## galena (PbS) (Fm-3m), In substituting for Pb, 1 in 16
LAK results
remark: doubtful
total magnetization of the cell: 0.500 μB
highest spin moment of any atom: 0.155 μB

## trigonal ZrSiC2 (P3m1), Ta-for-Zr substitution (site 1 of 2), 1 out of 8
r2SCAN results
remark: doubtful: the moment doesn't fit the electron count, so bands are partly filled on this k-mesh
total magnetization of the cell: 0.884 μB
highest spin moment of any atom: 0.115 μB